Simulation summary

Q: What does DFT-r2SCAN give for ZnO [No. 186]?
A: The volume is 11.8 Å³ per atom.

Task: estimate the derived from AMSET without the carriers' screening of phonons (r2SCAN's bands fitted to HSE06's, with spin-orbit coupling), and from the phonons' Boltzmann equation (r2SCAN+rVV10) result for ZnGaAsS [R3m].
Answer: peak figure of merit with holes at 600 K for the lattice scaled from 300 K 0.069